[ωB97M-V//ωB97X-D3(BJ)] gaseous FeCl(CO)4⁺, singlet, cation of: tetracarbonylchloroiron (remark: a ground state's spin is unsure): electronic spin-state splitting (quintet minus singlet) = 0.03 eV, electronic energy difference (triplet minus singlet) = 0.24 eV
[r2SCAN + harmonic transition-state theory] O vacancy near the amorphous HfO2/amorphous In2O3 interface, 1.6 Å into the amorphous In2O3 from interface 2, total charge 0, reaction: the O vacancy + H2 → 2 H on its cations (remark: one path at one site in one model; may include a change elsewhere in the stack; only H's modes are counted; no tunnelling; not checked against measurements): kinetic isotope effect on the reverse rate constant, k_H/k_D, at 125 °C = 2.3, kinetic isotope effect on the reverse rate constant, k_H/k_D, at 400 °C = 1.7
[rev-vdW-DF2//r2SCAN+rVV10] initially bare CoSi2(111), ending in a Si-Co-Si trilayer, after adsorbing 3.6 H per nm², reaction 1/2 H2(g) → H(surface), surface area of 1.10 nm² per cell (remark: not checked against measurements): integral reaction energy at this coverage, averaged from zero coverage = -0.49 eV, avg. reaction energy, initial coverage 0.9 nm⁻², final coverage as stated = -0.49 eV
[rev-vdW-DF2] Hf2Al (#140): formation enthalpy at 298 K including harmonic vibrational contributions = -0.255 eV per atom
[LAK on r2SCAN geometries] amorphous InGaZnO4 (cooled at 270 K/ps), O atom (neighbours Zn at 1.85 Å (which has 4 O), Ga at 2.05 Å (6 O), In at 2.07 Å (6 O), Zn at 2.10 Å (6 O); H at 2.22 Å; 2.22 Å from the defect) at interstitial H (charge -1; as H on metal; nearest metals Ga at 1.5 Å, Zn at 2.5 Å, In at 2.6 Å, Zn at 2.9 Å and In at 3.3 Å) (remark: such values missed their lab check; a learned potential made the glass; usually not the lowest form at this charge): ¹⁷O quadrupole coupling C_Q (eQV_zz/h) = 1.83 MHz, asymmetry η_Q of the quadrupole coupling tensor = 0.55
[r2SCAN-D4/SMD//B3LYP-D4] water attack on cluster-modeled AlN (Al(OH)2(H2O)-NHAl(OH)2(H2O)) with Al-N bond rupture in aqueous solution, hydrolysis in pure water, 3 additional explicit water molecules (remark: this method missed its lab check; includes the metal's uptake of water; the metal may hold too few waters; forms with a further bridge, which can be much lower, were left out): G_rel of the reactant complex (RC) at 25 °C, with the infinitely separated reactants set to zero = -18.2 kJ mol⁻¹, transition-state Gibbs energy with respect to the separated reactants (Al–N scission, 25 °C) = 38.9 kJ mol⁻¹, free energy of the product complex with respect to the isolated reactants at 25 °C = -58.2 kJ mol⁻¹
[PBEsol on HSE06 geometries] α-quartz SiO2, N_O center, charge 0, spin 1/2, about C1 symmetry, nucleus: O with 2 Si at 1.61 Å, 2.69 Å from the atom with the most spin, the higher in isotropic coupling's size of 2 such: ¹⁷O isotropic hyperfine coupling constant = -0.99 MHz, anisotropic part b of the ¹⁷O hyperfine interaction (A∥ = a_iso + 2b) = -8.43 MHz, oxygen-17 quadrupole coupling constant (QCC) = -4.89 MHz, integrated spin magnetization in the atom's Voronoi volume = 0.049 electrons
[ωB97X-D3(BJ)] gaseous Ir(OAc)3⁻, doublet, anion of: tris(acetato)iridium: minimum Ir–O distance between central atom and ligand = 2.043 Å, longest centre–ligand distance r_max(Ir–O) = 2.788 Å, minimum O-Ir-O angle = 52 deg, max. bond angle O-Ir-O = 168 deg
[HSE06 ΔSCF on r2SCAN geometries] c-In2O3, Au_In center, charge 0, on the In site with 6 O at 2.13 to 2.23 Å, atom: O with 1 Au at 1.99 Å and 3 In at 2.22 to 2.25 Å, 2.0 Å from the defect (remark: such values missed their lab check): O 1s BE shift vs. pristine crystal = 0.64 eV
[hybrid DFT (HSE06)] interstitial O in a heterostructure of monoclinic HfO2(010) between Pt(111) electrodes, at interface 2, 1.9 Å away from the last atomic plane of the electrode, 9.4×10¹³ cm⁻² (remark: one site in one model; run without spin; only its sign was checked against measurements): electron Schottky barrier shift (positive if the effective work function rises) = 0.23 eV
[transition-state theory with Eckart tunneling on ωB97M-V//ωB97X-D3(BJ)] IrCl(CO)2 + H2 → IrH2Cl(CO)2 (gas phase, oxidative addition) (remark: this method missed its lab check on rates; overstated, as the saddle lies below the reactants; may be far slower at low pressure): common logarithm of the limiting high-pressure reaction probability per collision at 100 °C = 0.0, common logarithm of the limiting high-pressure reaction probability per collision at 200 °C = -0.2, common logarithm of the limiting high-pressure reaction probability per collision at 300 °C = -0.5, common logarithm of the limiting high-pressure reaction probability per collision at 400 °C = -0.8
[hybrid DFT (HSE06)] O interstitial in a TiN(001)/amorphous ZrO2/TiN(001) stack with 5.2 additional O per nm², at interface 2, 1.7 Å away from the last atomic plane of the electrode, 8.6×10¹³ cm⁻² (remark: one site in one model; includes a wider rearrangement of the stack; not checked against measurements): defect formation energy at the electrode Fermi level, referenced to O2 molecules = -1.23 eV
[HSE06 ΔSCF on r2SCAN+rVV10 geometries] hydroxylated α-Al2O3(0001) surface with 15.3 bridging OH groups per nm², Al atom (bonded to C, and to 2 O of the surface) of intact adsorbed AlMe, θ = 0.73 nm⁻² (remark: not checked against measurements; at best metastable, as a reacted form is lower; a bond of the surface opens): core-level Al 2p3/2 binding-energy shift (relative to Al bonded to C in gaseous AlMe) = -4.83 eV
[ωB97X-D3(BJ)] gaseous Co(CO)2(NO)⁻, doublet, anion of: dicarbonyl(nitrosyl)cobalt: vibrational zero-point energy = 0.616 eV, harmonic frequency of the softest vibrational mode = 57 1/cm, harmonic wavenumber of the highest-frequency mode = 2026 1/cm
[r2SCAN+rVV10] Pt_5 cluster on the clean wurtzite ZnO(10-10) surface, adsorbed without reacting with the surface (remark: this method missed its lab check; the flat form isn't level): energy of the heaped or upright form less the flat-lying form = -0.07 eV
[PBE0-D3(BJ)//ωB97X-D3(BJ)] gas-phase dissociative electron attachment e⁻ + Ru(CO)(PMe3) → Ru(PMe3)⁻ + CO (remark: not checked against measurements; a ground state's spin is unsure): thermochemical threshold at 0 K = 1.94 eV
[LAK with a full core hole on r2SCAN geometries] amorphous In-Ga-Zn oxide (In:Ga:Zn = 4:1:1), O atom (neighbours Ga at 1.86 Å (which has 4 O), In at 2.05 Å (5 O), In at 2.10 Å (5 O)), defect-free, quenched sample 3, 1 eV broadening, energy scale calibrated to ZnO's measured peak (remark: not checked against measurements; a learned potential made the glass): O K-edge XANES peak height (absolute cross section, peak 1 of 5) = 0.99 Mb, O K-edge absorption cross section at the 2nd of 5 peaks = 0.66 Mb, oxygen K-edge X-ray absorption cross section at peak 3 of 5 = 0.50 Mb, σ_peak (O K-edge, peak 4 of 5) = 0.53 Mb, σ_peak (O K-edge, peak 5 of 5) = 0.45 Mb
[r2SCAN+rVV10] NH3/InP(110), clean surface, 0.68 intact molecules per nm²: d_min(N_ads-In_surf) = 2.33 Å, largest change in N-H bond length on adsorption = 0.009 Å
[r2SCAN+rVV10] (100) silicon with a 2×1 dimer reconstruction and every dimer atom singly H-terminated, etch step (*O)2(*SiH)SiH + H(g) → (*O)(*SiH)SiH• + *OH (H• breaking the Si-O back bond, from the O side; O inserted in two of its back bonds), simulation cell of 1.18 nm²: Δμ_⊥ per cell (outward positive, post-step minus pre-step surface, any gas product gone) = 0.01 e Å
[ωB97M-V//ωB97X-D3(BJ)] the gas-phase ion-pair formation e⁻ + ZnCl2(NH3) → ZnCl2⁻ + NH3⁺ + e⁻ (remark: not checked against measurements): thermochemical threshold at 0 K = 9.87 eV
[rev-vdW-DF2] CH3N* dissociation to CH2N* + H* at the (110) surface of tungsten (remark: this method missed its lab check): activation energy (E_a) relative to the adsorbed reactant state = 0.52 eV
[ωB97M-V//ωB97X-D3(BJ)] the gas-phase dissociation SiClBrI2⁻ → SiBrI2 + Cl⁻ (remark: not checked against measurements): 0 K dissociation energy = 2.42 eV
[scalar-relativistic ωB97M-V] Mo–Ba pair (neutral atoms, isolated), lowest potential curve found, separated-atom asymptote set to zero (remark: not checked against measurements): potential energy of interaction with the atoms 0.8 Å apart = 650.2 eV, potential energy of interaction with the atoms 0.9 Å apart = 414.2 eV, potential energy of interaction with the atoms 1 Å apart = 270.5 eV, potential energy of interaction with the atoms 1.1 Å apart = 176.7 eV, potential energy of interaction with the atoms 1.2 Å apart = 117.1 eV, potential energy of interaction with the atoms 1.3 Å apart = 77.31 eV
[hybrid DFT (HSE06)] a-SiO2 on a-InGaZnO4, added N atom (bonded to 1 Si at 1.69 Å, 1 Ga at 1.90 Å and 1 In at 2.09 Å; 0.9 Å into the amorphous InGaZnO4 from the interface) at an O vacancy with added N (charge -1; 0.9 Å into the amorphous InGaZnO4 from the interface) in a stack (remark: one small model of the interface): net charge on N from ground-state IAO population analysis = -1.08 e
[one-shot HSE06 on r2SCAN+rVV10 orbitals and geometries] free-standing Hf0.5Zr0.5O2 slab (parent phase: monoclinic P21/c, orientation: (-101), cation layers: 8), interleaved Hf and Zr atomic planes, adsorbate-free (remark: not checked against measurements): surface energy γ (mean of both faces) = 1.41 J m-2, total energy relative to the bulk m-phase (P21/c) = 386.6 meV per cation
[DFT (r2SCAN)] Cu (Fm-3m), Mn-N pair (Mn on Cu's site and interstitial N), 108-site supercell, 1.85 Å apart, sharing 4 host neighbours, N beside 5 Cu (remark: not checked against measurements): binding energy E_b (positive values indicate an attractive interaction) = 0.574 eV
[B2GP-PLYP-D3(BJ)//ωB97X-D3(BJ)] gas-phase dissociative electron attachment e⁻ + MoCp → Mo⁻ + Cp (remark: not checked against measurements): thermochemical threshold at 0 K = 1.92 eV
[PBE0-D3(BJ)] gas-phase reaction MoHF4 → MoF3 + HF (remark: not checked against measurements; the products need a change of spin): one-step activation enthalpy at 298 K = 152.5 kJ mol⁻¹, ΔS^‡ for one step at 298 K, 1 bar = 9 J/(mol K)
[optB88-vdW//rev-vdW-DF2] Mo3Al(110) surface (#223), outer planes as cut: Mo2/Al2/Mo2/Mo2 at depths of 0.0/0.9/1.8/2.6 Å (remark: not checked against measurements): surface energy γ (at mid-range chemical potentials) = 2.75 J m-2
[LAK with a full core hole on r2SCAN geometries] amorphous indium gallium zinc oxide with an atomic ratio of In:Ga:Zn = 3:1:1, O atom (neighbours In at 2.09 Å (which has 6 O), In at 2.14 Å (6 O), In at 2.18 Å (6 O), In at 2.48 Å (5 O)), pristine, quenched model 4, 1 eV broadening, energies calibrated against the measured ZnO peak (remark: such values missed their lab check; a learned potential made the glass): photon energy at which the O K-edge absorption cross section first reaches 0.25 Mb = 531.37 eV, intensity-weighted mean energy of the O K-edge absorption (528–548 eV) = 538.25 eV, O K-edge NEXAFS peak position (1st of 2) = 532.9 eV, photon energy of O K-edge absorption peak 2 of 2 = 537.9 eV
[LC-ωPBE-D3(BJ)/SMD//B3LYP-D4 with no outer waters and a literature proton hydration energy] the aqueous equilibrium C4H3O4⁻ ⇌ C4H2O4²⁻ + H⁺, ligand, in any protonation state: maleate (remark: the same calculation in ωB97M-V/SMD missed its lab check; the method's mean absolute error on like measurements is 3.8 log units): acidity constant pK_a at 25 °C = 9.0
[PBE0-D3(BJ)//ωB97X-D3(BJ)] gas-phase ion-pair formation e⁻ + Se(NMe2)2 → Se(NMe2)⁺ + NMe2⁻ + e⁻ (remark: not checked against measurements): thermochemical threshold at 0 K = 9.10 eV